First-principles data

rev-vdW-DF2 gives Mo3 Nb1 S8 (Cm, monoclinic) a DOS near EF (about ±0.4 eV) of 0.302 states/eV per atom.
r²SCAN+rVV10 gives a neutral Ni vacancy in NbNiSi (Imma) (36-atom cell, from the pure elements) a formation enthalpy of 2.3 eV.